First-principles data

| Formula | System | Functional | Remark | Result |
|---|---|---|---|---|
| Mn at the coincidence interface of Rh(111) with bcc Ta(110) | one solute atom per 0.75 nm², matched at 6:5 surface cells, rotated by 19.5°, Ta strained by -0.4% and -2.4% | PBEsol | not checked against measurements; an idealized interface, with no sites tried inside the Ta | segregation energy at the preferred site with respect to the substitutional position in bulk Rh (negative = exothermic) -0.02 eV |
| Mo impurity at the Σ9 (114)[11̄0] symmetric tilt grain boundary in face-centered cubic Rh | Rh substitutional site, 1.1 Å off the boundary plane, 1 solute/1.23 nm² | r2SCAN | this method missed its lab check | E_seg relative to a substitutional site in bulk Rh (negative if bound) -0.22 eV |
| In at the Rh/TiN coincidence phase boundary with (111) planes facing each other and Ti-terminated TiN | 1.00 nm² of interface per solute atom, surface cell ratio 16:13, relative rotation 13.9°, residual TiN strain -0.4% / -0.4% | r2SCAN | not checked against measurements; an idealized interface, with no sites tried inside the TiN | segregation energy at the preferred site with respect to the substitutional position in bulk Rh (negative = exothermic) -0.26 eV |